## SnPtSe₄, sheet, both in-plane lattice constants changed by +3%
GGA-PBEsol results
ionization energy: 5.73 eV

## ZrSnS₄, sheet
GGA-PBE results
ionization energy: 6.60 eV

## Sb₂Se₂Te, sheet
LDA results
remark: doubtful
ionization energy: 5.51 eV

## tungsten disulfide, sheet
GGA-PBEsol results
ionization energy: 5.74 eV